DFT results

orthorhombic Ga₄P₃Bi (Amm2)
functional: DFT-PBE
volume per atom: 24 Å^3/atom

orthorhombic Ga₄PAs₃ (Amm2)
functional: GFN1-xTB (tight binding)
volume per atom: 24 Å^3/atom

Sc4CoP (P4/mcc)
functional: DFT-PBE
heat of formation: -0.6 eV/atom

rhombohedral BaPbTeSe (R3m)
functional: RPBE
volume per atom: 38 Å^3/atom